Simulation summary

formula; symmetry; method; plasma frequency [eV]; rms Fermi velocity [×10⁵ m/s]; resistivity times mean free path [×10⁻¹⁶ Ω m²]; lowest plasma frequency [eV]; highest plasma frequency [eV]; resistivity times mean free path along best axis [×10⁻¹⁶ Ω m²]
BaNi5Si2; Immm; r²SCAN; 3.44; 3.42; 15.9; 2.80; 4.18; 12.9